First-principles data

amorphous SiO2 with 4.1 F per nm², etch step (*O)3SiF + Cl2(g) → (*O)2SiClF + *OCl (Cl2 breaking the Si-O back bond), at a site where one Si atom starts bonded to F at 1.56, O at 1.61, O at 1.62, O at 1.63 Å, 1.45 nm² cell | r2SCAN+rVV10 (remark: not checked against measurements; one patch of a glass that a learned potential made; one site of one small amorphous model; the surface is metastable, as it has a lower form) | E_ads of the reactant prior to reaction (more negative = stronger binding) -0.37 eV | energy change from the separated reactants to the product 0.28 eV | reaction energy ΔE = E(product) − E(separated reactants), most favorable site found 0.10 eV
additional Ir atom in porous low-k organosilicate (SiCOH) containing two CH3 groups for every three Si, q = +1 e, averaged over the simulation cells | r²SCAN (remark: not checked against measurements; the glass is a bond-switching model; a lower path may be missing; a saddle is unconfirmed) | energy barrier to migrate 10 Å from the most stable site 3.76 eV
amorphous Ni55W45 with one added Zn atom, initially placed in the largest voids and relaxed, averaged over sites | RPBE on r2SCAN geometries (remark: the same calculation in r2SCAN missed its lab check; a learned potential made the glass; other atoms move most in some hops; single hops understate the barrier to diffusion) | minimum migration energy for one hop 1.88 eV
monoclinic ZrO2 [P21/c], Fe on Zr's site, net spin 6 μB at charge +2 and 5 μB at charge +1 | DD-r2SCAN (remark: the host itself traps this carrier about as well) | ε(2+/+) − Ev 0.81 eV | Ec − ε(2+/+) 5.20 eV
beta-Ga2O3 [#12], Ir_Ga, charge +1, spin 1/2, on the Ga site with 6 O at a mean 2.00 Å, about Cs symmetry, nucleus: Ga with 4 O at 1.82 to 1.91 Å, 3.36 Å from the atom with the most spin | PBEsol on HSE06 geometries | CQ(⁶⁹Ga) 21.1 MHz | integrated spin magnetization in the atom's Voronoi volume 0.006 electrons
the reaction Mo(cyclo[CCHCHCHCHCH])* → Mo* + cyclo[CCHCHCHCHCH]* on Si-terminated Mo5Si3(110) | RPBE//rev-vdW-DF2 (remark: DFT didn't follow the whole path; the saddle is mainly another motion than the bond's breaking) | forward activation barrier from the adsorbed reactant 2.11 eV
amorphous GaZnO_x (Ga/Zn = 5/1), Ga atom (neighbours O at 1.79, 1.83 and 1.83 Å; H at 1.59 Å; nearest metal Ga at 3.08 Å; 1.59 Å from the defect) at an O vacancy with two H 2.7 and 4.2 Å away (charge +2; as one H on metal and a hydroxyl; the missing O was bonded to 3 Ga; the metals nearest to the vacant site are Ga at 2.0 Å, Ga at 2.1 Å, Ga at 2.4 Å, Ga at 2.8 Å and Ga at 3.4 Å) | HSE06 ΔSCF on r2SCAN geometries (remark: not checked against measurements; a learned potential made the glass; without the cell's charged background, about 0.2 eV higher per unit of positive charge) | Ga 2p XPS binding energy shift vs. the mean over Ga atoms in the defect-free film 0.11 eV
product complex of the gas-phase abstraction Ru(cod)(CO)3 + O → Ru(cyclo[CH2CH2CHCHCH2CHCHCH])(CO)3 + OH, triplet; cod: 1,5-cyclooctadiene | PW6B95-D3(BJ)//ωB97X-D3(BJ) (remark: not checked against measurements) | H − H(separated reactants) at 298 K -217.1 kJ/mol
clean m-HfO2(001), O atom (bonded to C, and to Hf of the surface) of intact adsorbed CO2, surface coverage 0.95 nm⁻² | r2SCAN on r2SCAN+rVV10 geometries (remark: the surface is metastable, as it has a lower form) | ground-state q_Bader(O) -1.23 e | Q_Bader of O (final state, incl. core-hole charge) -0.70 e | Bader electron gain ΔN of the adsorbate in response to core ionization (overestimates the transferred charge) 0.37
Ge [Fd-3m], ordered alloy with Sn on 1 of 16 Ge sites, neutral Ge15Sn cell of symmetry F-43m | r²SCAN (remark: good to about 1 Å³) | ΔV per Sn atom vs. the undoped host 11.6 Å³
amorphous mixed oxide of indium, gallium and zinc in the atomic proportions 2:3:1, H on metal at an O vacancy holding one H (charge -1; with two electrons trapped on metals) | r²SCAN (remark: such values missed their lab check, which had only other elements; a learned potential made the glass; some sites may ionize in a larger cell; some sites aren't minima in HSE06; some sites include a lasting rearrangement of the glass; most sites are probably less stable than at charge +1) | mean absolute value of C_Q(H-2) over the 11 sites bonded to 1 In plus 1 Ga 0.067 MHz | mean absolute value of C_Q(H-2) over the 3 sites bonded to 1 In plus 1 Zn 0.043 MHz
the C40 TaSi2(0001) / 4 atomic planes of hcp Ru(0001) / C40 TaSi2(0001) junction, listed from the bottom up, matched at 1:3:1 surface cells, strained by up to 1.3%, close-packed rows parallel | r²SCAN (remark: an idealized interface; a layer is distorted or partly rebuilt; a lower structure may exist) | net charge per unit area of the bottom TaSi2 from Bader analysis 4.7 e/nm² | net Bader charge per unit area of the Ru -9.4 e/nm²
TiSi2O6 in the amorphous state, one He atom, at one cell's bottleneck, in a ring of 3 Ti, 3 Si and 6 O atoms, centred 2.24 Å from the nearest atom of the undisturbed glass, closest contact He to O 2.38 Å | r2SCAN+rVV10 (remark: not checked against measurements; a learned potential made the glass) | permeation energy barrier ΔE_perm (top of the easiest pathway through the glass, with the free gas as zero) 0.27 eV | diffusion barrier (highest point on the lowest-barrier path through the glass, relative to the lowest-energy site) 0.31 eV | ZPVE contribution to the permeation energy barrier 0.05 eV
H-covered AlN(000-1), reaction NH2(g) + H* → NH3(g) (abstraction by a radical) at a surface N atom, one top atom in four left bare, the rest capped with H, 1.00 nm² cell | HSE06-D3(BJ)//r2SCAN+rVV10 (remark: not checked against measurements) | E(pre-reaction complex) − E(surface) − E(gas-phase reactant) -0.48 eV | ΔE_rxn (separated reactants → separated products) -0.01 eV | E(adsorbed products before desorption) − E(separated reactants) -0.47 eV | desorption energy of the gas-phase product 0.46 eV
RhSi [P213], free-standing 1.69 nm diameter [100] nanowire, 82 atoms per repeat, as Rh41Si41 | r²SCAN (remark: this method missed its lab check on elements' work functions; partly reconstructed from the ideal cut) | work function Φ 4.70 eV
bare hexagonal La2O3(0001), Si atom (bonded to 2 C and 2 N, and to O of the surface) of intact adsorbed SiMe2(NMe2)2, coverage 0.83 per nm² | r2SCAN+rVV10 | d(Si–C) 1.90 Å | distance from Si to its nearest bonded N neighbour 1.98 Å | max. Si-N bond distance 1.99 Å | Si–O bond length to the surface 1.71 Å | height above the topmost non-hydrogen atom of the adsorbate-free surface 2.1 Å
intermediate 2 of the MoO2(OH)-OMoO2OH + H2PO4⁻ reaction in water (Mo–O scission, cluster model of MoO3), 3 further explicit waters, etchant at 1 mol/L, a path on which the metal first binds the new group; at this point: with the bond whole and a new group other than water on the metal | ωB97M-V/SMD//B3LYP-D4 | Mo-O Wiberg bond order (bond to the leaving group) 0.20 | q_IAO(central Mo) 1.88 e | leaving-oxygen IAO charge -0.83 e
bare Si(001)-(2×1) surface, biaxial strain +3.0%, neutral N atom on Si's site, surface supercell of 2.51 nm² | HSE06-D3(BJ)//r2SCAN+rVV10 (remark: r2SCAN+rVV10 missed its lab check; a bare dimer is flat rather than buckled in some state; includes a rearrangement of the surface; its electronic state is in doubt; on this stretched face a flat dimer may be lower) | segregation energy from layer 9 to layer 3 (between dimer rows), negative if favorable 0.11 eV | E_seg(9→3), site below a dimer row, negative = favourable -1.93 eV | E_seg(9→6), negative = favourable 0.19 eV
Ta_6 cluster on monolayer MoTe2, lowest-energy geometry found, no chemical reaction with the support | rev-vdW-DF2 (remark: the same calculation in r2SCAN+rVV10 missed its lab check; rests on an intact structure that is metastable against reacting with the surface) | island binding energy per atom with respect to well-separated adatoms (> 0 if bound) 3.39 eV | binding energy of one atom to the rest of the adsorbed cluster, relative to an isolated adatom (positive if bound) 4.72 eV | binding energy relative to separate adsorbed clusters of 3 and 3 atoms (positive if bound) 6.17 eV
amorphous Ga-Zn oxide (Ga:Zn = 1:1), H atom (of a hydroxyl; nearest O at 0.994 and 1.69 Å; its O has Ga at 1.88 Å (which has 5 O), Zn at 2.02 Å (4 O)) at interstitial H (charge +1; as a hydroxyl; nearest metals Zn at 2.2 Å, Ga at 2.3 Å, Zn at 2.4 Å, Zn at 2.6 Å and Ga at 2.6 Å) | HSE06 on r2SCAN geometries (remark: such values missed their lab check, which had only other elements; a learned potential made the glass) | ²H QCC (C_Q) 0.205 MHz | ηQ 0.09
Mo((CH3)3CN)2Cl2 adsorbed on Mo(110) precovered with 11.4 H per nm², A = 1.75 nm² | rev-vdW-DF2 | net Bader charge of the adsorbate -1.58 e | work function shift upon adsorption -0.82 eV | highest-frequency harmonic mode of the adsorbate 3051 1/cm
cubic AlNi [#221], Sb diffusion via vacancies, replacing aluminum, with an aluminum-site vacancy as its partner | RPBE on r2SCAN geometries (remark: the same calculation in r2SCAN missed its lab check; an upper bound) | Ea for diffusion at constant cv 1.37 eV
2H-phase WSe2 (P63/mmc) with 2.08% F-for-Se substitution (dopant concentration 6.7×10²⁰ cm⁻³), layered bulk, q = 0 dopants in a periodic supercell, cell fixed at the host r2SCAN+rVV10 lattice, dopant site m, spin-orbit coupling not included | LAK on r2SCAN+rVV10 geometries (remark: not checked against measurements; another form is close in energy, and other methods may prefer it) | undoped-host energy of the conduction valley 0.25 of the way from K toward H, measured from the CBM 0.263 eV | doping-induced change in the separation from the CB minimum of the conduction valley at 0.25 of the way from K to H -0.016 eV | Ev − Ev,K (undoped host) 0.222 eV | doping-induced change in the depth of the K valence valley below the VBM 0.008 eV
3-atom Au cluster on TiN(111) capped by 1 ML F occupying the N sites of the following layer, unreacted adsorbed state | r2SCAN+rVV10 (remark: this method missed its lab check; rests on an intact structure that is metastable against reacting with the surface; an idealized termination) | energy of the heaped or upright form relative to the flat-lying form 0.28 eV